Simulation summary

When an O atom (bonded to C, and to Hf of the surface; accepting an H bond from O) of intact adsorbed hexafluoroacetylacetone (enol) on monoclinic HfO2(001) after fluorination, with 7.6 F atoms/nm² in bridge sites (θ = 0.95 nm⁻²) is calculated with r2SCAN+rVV10 (remark: one of several forms of this termination; the surface is metastable, as it has a lower form; at best metastable, as a reacted form is lower), the length of the O–C bond is 1.32 Å, the adsorbate–surface O–Hf bond length is 2.06 Å, the length of the hydrogen bond accepted from oxygen, measured between H and the acceptor is 2.08 Å and the height h above the top non-H atom of the adsorbate-free slab is 1.0 Å.
When an O atom (bonded to C; one of 4 alike) of intact adsorbed Mo(CO)6 on bare (100)-oriented copper surface (θ = 0.99 nm⁻²) is calculated with r2SCAN+rVV10 (remark: at best metastable, as a reacted form is lower), the length of the O–C bond is 1.15 Å and the height h above the top non-H atom of the adsorbate-free slab is 2.9 Å.